DFT results

Within DFT (r2SCAN), Ti₃Co₃GeSi₂ (P-62m) is found to have a density of states within about 0.4 eV of the Fermi level of 0.655 states/eV per atom.
Re-site W (site 3 of 3) in Re₇B₃ (P6₃mc) (7.14% W doping) was studied in DFT (r2SCAN), where its density of states within about 0.4 eV of the Fermi level equals 0.487 states/eV per atom.
Within DFT-PBE, Hf-site Na in HfTi₂C₃ (P-3m1) (site fraction 1/4) is found to have a density of states within about 0.4 eV of the Fermi level of 0.280 states/eV per atom.
Al-site Sn (next to 8 Al, 1 Ti and 3 W) in TiWAl₆ (C2/m) (site fraction 1/18) was studied in BLYP, where its density of states within about 0.4 eV of the Fermi level equals 0.330 states/eV per atom.
Pd₃Hg (P6₃/mmc) was studied in DFT-PBEsol (remark: doubtful), where its density of states within about 0.4 eV of the Fermi level equals 0.785 states/eV per atom.
Within DFT-PBE, the neutral As vacancy in Cu₂As (P4/nmm) (simulation box of 24 atoms) is found to have a density of states within about 0.4 eV of the Fermi level of 0.320 states/eV per atom.
Within DFT-PBE, Ge-site P in Sn₃SiGe₄ (P-43m) (12.5% P doping) is found to have a density of states within about 0.4 eV of the Fermi level of 0.176 states/eV per atom.
V₃BiSb (R-3m) was studied in optB86b-vdW, where its density of states within about 0.4 eV of the Fermi level equals 0.918 states/eV per atom.
Zr substituting for Nb in TiNbAlC (P-3m1) (25% Zr) was studied in rSCAN, where its density of states within about 0.4 eV of the Fermi level equals 0.333 states/eV per atom.
A neutral Cd-on-Ag antisite defect in MgAg₂Cd (Fm-3m) (simulation box of 32 atoms) was studied in DFT (r2SCAN), where its density of states within about 0.4 eV of the Fermi level equals 0.257 states/eV per atom.
Within DFT-PBEsol, delafossite PdCoO2 (R-3m) is found to have a density of states within about 0.4 eV of the Fermi level of 0.398 states/eV per atom.
Ti-site Mn (site 2 of 2) in Ti₃TaSi₈ (C222) (site fraction 1/6) was studied in DFT-PBE, where its density of states within about 0.4 eV of the Fermi level equals 0.368 states/eV per atom, its spin polarisation near the Fermi level equals 2.90 %, its net spin moment of the cell equals 1.103 μB and its largest spin moment on one atom equals 1.004 μB.
Within rev-vdW-DF2, Ge₂SbGaTe₅ (P3m1) is found to have a density of states within about 0.4 eV of the Fermi level of 0.358 states/eV per atom.
V (Im-3m) was studied in DFT-PBE, where its density of states within about 0.4 eV of the Fermi level equals 1.632 states/eV per atom, its Drude plasma energy (mean over directions) equals 8.066 eV and its resistivity times mean free path, ρλ (mean over directions) equals 3.503 10⁻¹⁶ Ω m². Experimentally, it has a plasma energy of 5.29 eV (from infrared Drude fit, optical).
A neutral Zr-on-Ti antisite in ZrTi2N3 (P-3m1) (24-atom cell) was studied in DFT-PBEsol, where its density of states within about 0.4 eV of the Fermi level equals 0.369 states/eV per atom.
HfTi₄N₅ (C2/m) was studied in DFT-PBE, where its density of states within about 0.4 eV of the Fermi level equals 0.412 states/eV per atom.